Calculated properties

According to MACE-MPA-0+D3(BJ) (machine-learned potential), orthorhombic BaPbHfZrO6 (space group Pmmm, #47) (remark: doubtful: the cell and its end members may not have kept one structure) has an energy of mixing from BaPbHf2O6 and BaPbZr2O6 in the P4/mmm structure of 0.705 meV/atom.